bixbyite indium oxide, Ga replacing In, neutral defect on the S6 indium site; HSE06 (partly with r2SCAN force constants) + T-matrix and Boltzmann transport (remark: the same calculation in r2SCAN missed its lab check); threshold defect concentration (lowering the lattice thermal conductivity at 300 K by 10%) 5.2e+20 cm⁻³
LaNiSn in Pnma, no. 62, relaxed using the r2SCAN functional, b the shortest axis and a the longest; PBEsol; ballistic conductance per area (across the (111) plane) 0.342 ×10¹⁵ S/m²
CO2(a) → CO(a) + O(a) on the Ru(0001) surface with a preadsorbed oxygen density of 11.8 atoms/nm², slab area 1.02 × 10⁻¹⁴ cm² per cell; optB88-vdW//rev-vdW-DF2 (remark: not checked against measurements); reaction energy (each species adsorbed separately) -0.03 eV
otherwise H-covered Si(001)-2×1, with its top two layers of Ge, reaction Cl* + H* → HCl(g) (recombinative desorption) with one atom from each of two neighbouring top atoms that aren't dimerised (GeH-Cl and GeH-H), 2.36 nm² cell; rev-vdW-DF2//r2SCAN+rVV10 (remark: not checked against measurements); reaction energy (to the separated products) 0.44 eV
hydroxylated (-111) face of monoclinic-phase HfO2 bearing 2.3 terminal and 2.3 bridging OH groups per square nanometer, surface O atom (bonded to 3 Hf, and to Si of the adsorbate; 1.0 Å below the adsorbate-free surface's top heavy atom) beside the adsorbed product of the step O-H* + Si(nPr)Cl3 → O-Si(nPr)Cl2* + HCl, adsorbed at a surface density of 0.76 × 10¹⁴ per cm²; r2SCAN ΔSCF on r2SCAN+rVV10 geometries (remark: its lab check passed, but had no case like this; the product may have lower forms); core-level O 1s binding energy (from the vacuum level of the adsorbate-free surface, calibrated to one measured line) 535.72 eV; core-level O 1s binding-energy shift (relative to the substrate's own line) 0.51 eV; initial-state part of the O 1s shift (relative to the substrate's own line) 0.25 eV; final-state (screening) part of the O 1s shift (relative to the substrate's own line) 0.26 eV
Ni_3 cluster adsorbed on the α-cristobalite SiO2(101) surface at a coverage of 4.9 single silanols/nm², most stable configuration found, no reaction with the surface; rev-vdW-DF2 (remark: the same calculation in r2SCAN+rVV10 missed its lab check; may include a change of the surface itself; rests on an intact structure that is metastable against reacting with the surface; the flat form isn't level); energy to detach one atom as an isolated adatom 1.61 eV
free-standing graphene with a four-atom hole (one C and its three neighbours), supercell containing 68 atoms, periodic in-plane; r2SCAN+rVV10; work function 4.83 eV
nickel substituted for silicon at the (011) twin boundary in MnP-structured NiSi, 0.66 nm² per antisite atom; r2SCAN (remark: not checked against measurements; a lower, rearranged form isn't counted); Rice-Wang change in the work of separation per antisite atom (negative if embrittling) (antisite atom at its most stable site on either fracture surface) -0.05 eV; change in the work of separation per area (antisite atom at its most stable site on either fracture surface) -0.01 J/m²; free-surface segregation energy from a substitutional site in bulk NiSi (negative if bound) (antisite atom at its most stable site on either fracture surface) 0.04 eV
Ni-doped Pt(111) (one substitutional Ni in the topmost layer); RPBE on rescaled rev-vdW-DF2 geometries (remark: the same calculation in rev-vdW-DF2 missed its lab check on pure metals); substitution energy (Ni taken from ferromagnetic solid Ni, Pt returned to solid Pt) 0.27 eV
the gas-phase dissociation GeI2⁻ → GeI + I⁻; ωB97M-V//ωB97X-D3(BJ) (remark: not checked against measurements); dissociation energy at 0 K 1.54 eV
hydroxylated wurtzite ZnO(10-10), with 3.0 terminal OH, 3.0 bridging OH and 3.0 H2O per nm², surface O atom (bonded to H and Zn; accepting 2 H bonds from O; level with the surface's top heavy atom; one of 4 alike); r2SCAN+rVV10; bond length O-H 0.96 Å; bond length O-Zn 1.93 Å; shortest hydrogen-bond length from H to its acceptor (accepted from O) 1.68 Å
gas-phase reaction GeMe4 + HF → GeMe3F + CH4; transition-state theory on ωB97M(2)//PBE0-D3(BJ) (remark: not checked against measurements; the barrier from the reactants' complex may be much higher); log10 of the rate per molecule in s⁻¹ under 100 Pa of the co-reactant (200 °C) -13.3; log10 of the rate per molecule in s⁻¹ under 100 Pa of the co-reactant (300 °C) -10.4; log10 of the rate per molecule in s⁻¹ under 100 Pa of the co-reactant (400 °C) -8.4
Si(100)-(2×1) surface made up of H–Si–Si–NH2 dimers with all NH2 groups on one side of the row, band of the scissor of NH2 bonded to Si (4 modes per cell) at the reacting site before the step N-H* + HfCl4 → N-HfCl3* + HCl, computational cell 1.2 nm² in area; PBEsol (remark: not checked against measurements; rough, from few k-points); infrared intensity (per cell, summed over both in-plane directions) 38 km/mol
N on O's site in amorphous Ga-Zn oxide (Ga:Zn = 2:1), at an O site originally bonded to Ga at 1.83 Å, Ga at 1.94 Å, Zn at 2.09 Å; r2SCAN (remark: a learned potential made the glass; not checked against measurements, and a related check on crystals missed; a single hole may be bound too weakly; one site in one model); transition level below conduction band (0/-1) 1.00 eV; transition level above valence band (0/-1) 1.05 eV
BHCl2(ads) → BHCl(ads) + Cl(ads) on the Rh(211) surface; harmonic transition-state theory on RPBE//rev-vdW-DF2; log10 of the forward rate constant in s⁻¹ (200 °C) 11.3; log10 of the forward rate constant in s⁻¹ (300 °C) 11.6; log10 of the forward rate constant in s⁻¹ (400 °C) 11.8; log10 of the backward rate constant in s⁻¹ (300 °C, per site at unit coverages) 3.9; log10 of the reaction probability per collision from the gas (300 °C) 0.0
ZrO2 + 6.25 at.% Ti (cation basis), orthorhombic Pbca, antipolar, εxx = εyy = -3% referred to the polar phase's (001) plane, this phase's own lowest-energy orientation, one SQS realization, Zr30Ti2O64; r2SCAN+rVV10 (remark: not checked against measurements); energy relative to the polar Pca21 film -81.0 meV per formula unit